Calculated properties

Compound & Space group & Case & Functional & Remark & Density of states within about 0.2 eV of the Fermi level [states/eV per atom] \\
\hline
CsRbIrCl₄Br₂ & I-4m2 & under biaxial strain of +3.6% in the (001) plane & PBEsol+SOC & doubtful: the average over energy may be far from the value at the Fermi level itself, and can even change the other way & 0.452 \\
TaW₂S₆ & Cm & - & r2SCAN+D3(BJ) & - & 0.287 \\